r²SCAN gives Cu substituting for Ag (site 2 of 4) in Ag4HgGe2S7 (Cc) (1 in 8) a calculated widest gap near the Fermi level of 0.796 eV and a calculated gap between filled and empty levels of 0.796 eV.
GW (G₀W₀@PBEsol) predicts that ordered PbS0.25Se0.25Te0.5 (P2/m) has a calculated widest gap near the Fermi level of 0.765 eV and a calculated gap between filled and empty levels of 0.765 eV.
DD-RSH-CAM predicts that Lu substituting for Sn (Lu_Sn) in S2 Sn1 (I41/amd) (1 in 8) has a calculated widest gap near the Fermi level of 1.677 eV and a calculated gap between filled and empty levels of 0.000 eV. In the lab, undoped S2 Sn1 (P-3m1) shows a band gap of 2.31 eV.
r²SCAN0 predicts that ordered PbS0.625Se0.375 (P-1) has a calculated widest gap near the Fermi level of 1.589 eV and a calculated gap between filled and empty levels of 1.589 eV.
GGA-PBEsol predicts that Ga substituting for Cu (Ga_Cu) in Cu2 O2 Sr1 (Fddd) (1 in 12) has a calculated widest gap near the Fermi level of 1.024 eV and a calculated gap between filled and empty levels of 1.024 eV. When Cu2 O2 Sr1 (phase not stated) is measured, the band gap is 3.3 eV (approximate, p-type).
r²SCAN+D3(BJ) gives Sn substituting for Bi (Sn_Bi) in Bi1 Ge1 Te3 (P-31m) (1 in 6) a calculated widest gap near the Fermi level of 0.304 eV and a calculated gap between filled and empty levels of 0.000 eV.
HSE06 gives Ag substituting for Cu (site 2 of 2) in Cu3V2O8 (P21/c) (1 in 6) (remark: not the ground state; doubtful) a calculated widest gap near the Fermi level of 2.000 eV. Measurements on undoped Cu3V2O8 (phase not stated) find a band gap of 2.28 eV (hydrothermal sample, PVP-assisted).
HSE06 predicts that a neutral Mn-on-S antisite defect (Mn_S) in F2 Mn1 O6 S2 (P-3) (33-atom cell) has a calculated widest gap near the Fermi level of 1.467 eV, a calculated gap between filled and empty levels of 0.667 eV, a net spin moment of the cell of 16 μB and a largest spin moment on one atom of 4.427 μB.
HSE06 predicts that Mn substituting for Fe (Mn_Fe) in Cs2 F6 Fe1 Rb1 (Fm-3m) (1 in 4) (remark: doubtful) has a calculated widest gap near the Fermi level of 3.373 eV.
GGA-PBEsol gives Ge substituting for Al (Ge_Al) (site 2 of 2) in ordered In0.5Al0.5N (P3m1) (under -0.75% of biaxial strain in the (0001) plane (on the ordered crystal's own axes), 1 in 8) a calculated widest gap near the Fermi level of 0.246 eV and a calculated gap between filled and empty levels of 0.000 eV. Experimentally, In0.5Al0.5N (alloy, wurtzite, P63mc) has an optical gap of 2.56 eV (film, sputtered on sapphire, degenerate n-type 10^20-10^21 cm-3, Burstein-Moss shifted).
HSE06+D3(BJ) predicts that Ga1 P1 Se4 (P-1) has a calculated widest gap near the Fermi level of 2.001 eV and a calculated gap between filled and empty levels of 2.001 eV.
DD-r²SCANH gives B substituting for Al (B_Al) (site 6 of 6) in Al6 As1 P1 Sb4 (P1) (1 in 24) a calculated widest gap near the Fermi level of 1.498 eV and a calculated gap between filled and empty levels of 1.498 eV.